Simulation summary

Fe on Ni's site in NiSi (Pnma) was studied in PBEsol (remark: not checked against measurements), where its defect formation energy relative to the lowest-energy Fe site at the Ni-rich limit where a native defect becomes spontaneous equals 0.00 eV, its defect formation energy relative to the lowest-energy Fe site at the Si-rich limit where a native defect becomes spontaneous equals 0.00 eV and its formation energy relative to the most stable Fe site, at the midpoint of the chemical potential range equals 0.00 eV.